DFT results

Bi1 Na1 Te2 (space group R-3m), temperature: 300, carriers: holes, doping: 19 by r²SCAN → holes' deformation potential 1.6 eV, electronic permittivity, as AMSET was given it 11.9
K1 N2 Ta1 (space group Pna21), temperature: 300, bands: hse06, carriers: holes, doping: 19 by strained cells' levels (r²SCAN, without spin-orbit coupling) → holes' deformation potential 3.0 eV